Computed values

compound & symmetry & theory & net magnetization [μB per atom] \\
\hline
Fe$_2$GeP & P2$_1$/c & DFT-r2SCAN & 0.00 \\
La4CoSb & P21/m & DFT-r2SCAN & 0.00 \\
LaFe$_4$Sn$_6$ & I$\bar{4}$2m & DFT-r2SCAN & 0.88 \\
TlSrMnBr$_6$ & P$\bar{3}$ & r2SCAN+U+rVV10 & 0.00 \\
V$_6$W$_3$Mo & P2$_1$/m & DFT-r2SCAN & 0.14 \\
NbFeB & P$\bar{6}$2m & DFT-r2SCAN & 0.12 \\
MnFe$_2$CuN & P4/mmm & DFT-r2SCAN & 1.77 \\
double perovskite Sr$_2$CrNbO$_6$ & - & r2SCAN+U & 0.00 \\
CrMnInC & P$\bar{3}$m1 & DFT-r2SCAN & 0.00 \\
CoRhPd$_4$ & C2/m & DFT-r2SCAN & 0.83 \\
MnIrGe$_2$ & Pmmn & DFT-r2SCAN & 0.80 \\
Ag$_6$MnGeS$_8$ & F$\bar{4}$3m & DFT-r2SCAN & 0.09 \\